First-principles data

## dried amorphous SiO2 with 1.4 × 10¹⁴ free OH/cm² and strained, exposed surface Si, inhibitor layer of (dimethylamino)trimethylsilane (bound by SiMe3(NMe2) → SiC3H9* + C2H6N*, opening a bond of the surface), A = 1.45 nm² per cell
optB88-vdW//r2SCAN+rVV10 results
remark: r2SCAN+rVV10 missed its lab check on layers' densities and losses; one more molecule would fit; one patch of a glass that a learned potential made; the slab has a lower form
ΔE per molecule added, θ = 0 → 0.7 nm⁻²: -3.58 eV
ΔE per molecule added, θ = 0.7 → 1.4 nm⁻²: -1.72 eV

## freestanding Hf0.5Zr0.5O2 membrane with (011) faces and 7 cation layers, derived from the monoclinic P21/c polymorph, Hf planes alternating with Zr planes, no capping or adsorbates
r2SCAN+rVV10 results
remark: this method missed its lab check
expansion (+) or contraction (−) of the 1–2 cation layer spacing relative to bulk (numbering starts at the face with the higher vacuum level): -5.4 %
expansion (+) or contraction (−) of the 2–3 cation layer spacing relative to bulk (numbering starts at the face with the higher vacuum level): 1.8 %
expansion (+) or contraction (−) of the 3–4 cation layer spacing relative to bulk (numbering starts at the face with the higher vacuum level): 0.6 %
expansion (+) or contraction (−) of the 4–5 cation layer spacing relative to bulk (numbering starts at the face with the higher vacuum level): -2.4 %
expansion (+) or contraction (−) of the 5–6 cation layer spacing relative to bulk (numbering starts at the face with the higher vacuum level): 5.5 %
expansion (+) or contraction (−) of the 6–7 cation layer spacing relative to bulk (numbering starts at the face with the higher vacuum level): -16.5 %

## the gas-phase ion-pair formation e⁻ + ZnH(OMe) → ZnH⁻ + OCH3⁺ (rearranged) + e⁻
ωB97M-V//ωB97X-D3(BJ) results
remark: not checked against measurements
thermochemical reaction threshold ΔE(0 K): 10.00 eV

## LiNbO3-type lithium tantalate, Ga-on-Ta substitution
HSE06 results
remark: the host's gap is unsure
transition level ε(2-/3+) measured from the VBM: 1.50 eV
transition level ε(2-/3+) measured down from the CBM: 3.98 eV

## clean Ru(0001) surface, Cl atom (in C10H10ClHf; bonded to Hf, and to Ru of the surface) of reacted HfCp2Cl2 (split into C10H10ClHf (on Ru) and Cl (on Ru)), adsorbate coverage of 0.99 per nm²
r2SCAN on r2SCAN+rVV10 geometries results
remark: other products may be lower
ground-state q_Bader(Cl): -0.61 e
Cl Bader charge (core-hole state, incl. hole charge): -0.07 e
adsorbate Bader electron gain in the core-hole state (overstates charge transfer): 0.64

## unpassivated a-Al2O3 slab without adsorbates, reaction HfCl4 → HfCl3* + Cl* at a full inhibitor layer of (dimethylamino)trimethylsilane (bound by SiMe3(NMe2) → SiC4H12N* + CH3*; 0.9 per nm²), A = 1.11 nm² per cell
r2SCAN+rVV10 results
remark: an unconfirmed saddle; one patch of a glass that a learned potential made
r‡(Hf–O) for the reacting atoms: 2.48 Å
r‡(Cl–Al) for the reacting atoms: 2.72 Å
r‡(Hf–Cl) for the reacting atoms: 2.48 Å
r‡(O–Al) for the reacting atoms: 1.87 Å

## the reaction Al(CH3CH(CH2)CH3)* → Al* + CH3CH(CH2)CH3* on Al/Sc-terminated Al3Sc(111) precovered with 13.8 Al per nm², 1.16 nm² cell
rev-vdW-DF2 results
length of the breaking Al-C bond in the transition state: 2.28 Å
ν_imag of the transition state (magnitude, slab frozen): 25 cm-1
net charge on the adsorbate at the saddle point (Bader partitioning): -0.40 e
zero-point energy contribution to the forward activation barrier: -0.05 eV

## Si(111), with one H on each top Si atom, etch step (*Si)GeI3 → *SiI + GeI2(g) (GeI2 leaving), 1.15 nm² cell
transition-state theory on r2SCAN+rVV10 results
remark: this method missed its lab check on barriers
log10 rate constant for passage through the transition state (s⁻¹, T = 25 °C): -3.9
log10 rate constant for passage through the transition state (s⁻¹, T = 250 °C): 3.3
log10 rate constant for passage through the transition state (s⁻¹, T = 600 °C): 7.1

## TaSi2 in P6222, Ge on Si's site, rich limits set by the pure elements or spontaneous vacancies, ignoring other compounds
PBEsol on r2SCAN geometries results
remark: not checked against measurements
solution energy of Ge under Ta-rich conditions, relative to bulk Ge: -0.37 eV
solution energy of Ge under Si-rich conditions, relative to bulk Ge: 0.50 eV

## gas-phase ion-pair formation e⁻ + SiH2(NEt2) → SiH2⁻ + NEt2⁺ (rearranged) + e⁻
ωB97M-V//ωB97X-D3(BJ) results
remark: not checked against measurements
thermochemical reaction threshold ΔE(0 K): 6.92 eV

## CH3N* → CH3* + N* on the Al-terminated θ-CuAl2(001) surface
harmonic transition-state theory on rev-vdW-DF2 results
remark: this method missed its lab check on barriers
log₁₀ of the forward rate constant k_f (s⁻¹) at 200 °C: -4.1
log₁₀ of the forward rate constant k_f (s⁻¹) at 300 °C: -1.0
log₁₀ of the forward rate constant k_f (s⁻¹) at 400 °C: 1.2
log10 of the reverse rate constant in s⁻¹ at 300 °C, per site at unit coverages: -3.5

## the gas-phase dissociative ionization e⁻ + ZnCl(OAc) → ZnCl + OAc⁺ (rearranged) + 2 e⁻
PBE0-D3(BJ)//ωB97X-D3(BJ) results
remark: not checked against measurements
thermochemical reaction threshold ΔE(0 K): 12.00 eV

## surface reaction Cp(ads) → CHCHCHCHCH(ads) on W(110)
r2SCAN+rVV10//rev-vdW-DF2 results
remark: the same calculation in rev-vdW-DF2 missed its lab check
activation barrier relative to the adsorbed reactant: 0.47 eV

## cubic Sc2O3 in Ia-3, C on Sc's site, on the 24d site with 6 O neighbours at a mean 2.12 Å
r2SCAN with HSE06 band edges results
remark: such peaks were too low in GaN; this method missed its lab check on levels
luminescence band maximum for radiative capture of a hole by the defect with charge -1: 2.06 eV

## the gas-phase reaction Rh(C2H4)2(acac) → Rh(C2H4)(acac) + C2H4, acac: acetylacetonate
PBE0-D3(BJ) results
remark: not checked against measurements
Δ_rH(298 K): 175.7 kJ mol⁻¹
ΔS_reaction (T = 298 K, P = 1 bar): 180 J/(mol K)

## 4H-silicon carbide in P63mc, no. 186, Cu-on-C substitution, 4H polytype, quasi-cubic C site, charge q = 0, spin moment 3 μ_B, defect density 1 × 10²⁰ cm⁻³, orientational average
HSE06 (partly with r2SCAN force constants) + T-matrix and Boltzmann transport results
remark: the same calculation in r2SCAN missed its lab check; leaves out scattering by the defect's spin or reorientation; from a small supercell, whose images affect the defect strongly
lattice thermal conductivity at 300 K with defect scattering from the mass difference only: 231 W m⁻¹ K⁻¹
κ_lat at 300 K with the defect modeled as a pure force-constant perturbation: 234 W m⁻¹ K⁻¹

## clean (100) surface of TiN, reaction MoF6 → MoF5* + F* at a full inhibitor layer of acetylacetone (enol) (bound by Hacac → C5H7O2* + ½ H2; 3.4 per nm²), less one molecule per cell,, A = 1.78 nm² per cell
optB88-vdW//r2SCAN+rVV10 results
remark: not checked against measurements; its electronic state is in doubt; other bonds change too
transition-state level, with the zero of energy at the separated reactants: -3.54 eV
activation barrier from the adsorbed state: 0.15 eV
increase in TS energy caused by the inhibitor, relative to the uninhibited surface, each at its best site: 0.42 eV

## polar orthorhombic (Pca21) ZrO2 with Ge on 6.25% of the cation sites, (001) film at -3% biaxial strain, one quasi-random Zr30Ge2O64 cell, uniform polarization reversal with the polar and spacer layers swapping roles
r2SCAN+rVV10 results
volume per cation site (TS): 32.42 Å^3
theoretical band-gap energy (at the transition state): 4.4 eV

## monoclinic zirconium oxide in P21/c, no. 14, Rh-on-Zr substitution, total spin moment of 3 μB in the +2 charge state and 2 μB in the +1 charge state
r2SCAN results
remark: the same atoms are lower as another defect; the host itself traps this carrier about as well; this method missed its lab check
transition level ε(+/2+) measured from the VBM: 0.06 eV
transition level ε(+/2+) measured down from the CBM: 4.10 eV

## InGaZnO4 quenched into the amorphous state at 3 K ps⁻¹, O atom (neighbours Ga at 1.80 Å (which has 4 O), Ga at 1.85 Å (4 O), In at 2.16 Å (6 O); 3.65 Å from the defect) at an O vacancy holding one H (charge +1; as H on metal; the missing O was bonded to 1 In, 1 Ga and 2 Zn; nearest metals Zn at 1.8 Å, In at 2.2 Å, Zn at 2.3 Å, Zn at 3.0 Å and Ga at 3.1 Å)
LAK ΔSCF on r2SCAN geometries results
remark: not checked against measurements; a learned potential made the glass; without the cell's charged background, about 0.2 eV higher per unit of positive charge
O 1s core-level binding energy shift relative to the O average in the defect-free film: 0.02 eV

## peroxide defect (q = +2) formed by hole self-trapping in amorphous In-Zn oxide with In:Zn = 1:1, on atoms within a few Å of an O site at the top of the valence band, originally bonded to Zn at 1.95 Å, Zn at 1.97 Å, Zn at 2.00 Å, In at 2.23 Å, Fermi level at the conduction band minimum, against the perfect film
HSE06 results
remark: a learned potential made the glass; not checked against measurements, and a related check on crystals missed; one site in one model
energy of formation for charge state +2: 2.84 eV

## aqueous etch step in which H2O, aided by the F⁻ ion, breaks the Si-O bond of the SiO2 model cluster Si(OH)3-OSiH3, microsolvated by 3 extra waters, 1 mol/L etchant, associative route
B3LYP-D4/C-PCM results
remark: this method missed its lab check
Gibbs energy change at 25 °C on going from the structure at the foot of the ωB97M-V barrier to the one at its top: 72.8 kJ mol⁻¹

## clean Rh(111) surface, C atom (in C2H5; bonded to 2 H and C, and to Rh of the surface) of the adsorbed product of the step ZnEt2 → ZnEt* + Et*, adsorbate coverage of 1.01 per nm²
r2SCAN on r2SCAN+rVV10 geometries results
remark: the product may have lower forms
ground-state q_Bader(C): -0.12 e
C Bader charge (core-hole state, incl. hole charge): -1.06 e
adsorbate Bader electron gain in the core-hole state (overstates charge transfer): 0.78

## reaction Co(EtCp)* + H* → Co* + EtCpH* on Si-terminated CoSi2(111), EtCpH: 1-ethylcyclopentadiene
optB88-vdW//rev-vdW-DF2 results
remark: the same calculation in rev-vdW-DF2 missed its lab check; the saddle is only one stage's, and another may be higher; DFT didn't follow the whole path; the saddle is mainly another motion than the bond's breaking
reaction barrier referenced to the separately adsorbed reactants: 1.75 eV